{"compound": "a-InGaZnO (In:Ga:Zn = 1:4:1)", "system": "O atom (bonded to 3 Ga; 2.94 Å from the defect) at an O vacancy holding one H (charge +1; as H on metal; the missing O was bonded to 3 Ga; nearest metals Ga at 1.8 Å, Ga at 2.0 Å, Ga at 2.2 Å, Ga at 3.1 Å and Zn at 3.1 Å)", "method": "HSE06 on r2SCAN geometries", "remark": "such values missed their lab check; a learned potential made the glass", "¹⁷O quadrupole coupling constant (C_Q) [MHz]": 5.25}
{"compound": "amorphous InGaZnO4", "system": "O atom (bonded to 4 In; 3.12 Å from the defect) at interstitial H (charge -1; as H on metal; nearest metals Ga at 1.8 Å, In at 2.0 Å, Ga at 2.9 Å, In at 2.9 Å and In at 3.0 Å)", "method": "r2SCAN meta-GGA", "remark": "such values missed their lab check; a learned potential made the glass; usually not the lowest form at this charge", "¹⁷O quadrupole coupling constant (C_Q) [MHz]": -2.10, "electric field gradient asymmetry parameter": 0.48}
{"compound": "a-InGaZnO (In:Ga:Zn = 1:1:2)", "system": "O atom (bonded to 1 Ga and 3 Zn at 1.90 to 2.09 Å), quenched sample no. 3, free of defects", "method": "LAK on r2SCAN geometries", "remark": "such values missed their lab check; a learned potential made the glass", "¹⁷O quadrupole coupling constant (C_Q) [MHz]": -4.04}
{"compound": "am-Ga2O3", "system": "O atom (bonded to 3 Ga; 3.16 Å from the defect) at an O vacancy holding one H (charge +1; as H on metal; the missing O was bonded to 3 Ga; nearest metals Ga at 1.7 Å, Ga at 1.9 Å, Ga at 2.5 Å, Ga at 3.1 Å and Ga at 3.5 Å)", "method": "r2SCAN meta-GGA", "remark": "such values missed their lab check; a learned potential made the glass", "¹⁷O quadrupole coupling constant (C_Q) [MHz]": 6.01, "electric field gradient asymmetry parameter": 0.21}
{"compound": "a-InGaZnO (In:Ga:Zn = 2:1:1)", "system": "O atom (bonded to 3 In and 1 Zn at 2.05 to 2.29 Å), quenched sample no. 3, free of defects", "method": "r2SCAN meta-GGA", "remark": "such values missed their lab check; a learned potential made the glass", "¹⁷O quadrupole coupling constant (C_Q) [MHz]": -2.83, "electric field gradient asymmetry parameter": 0.80}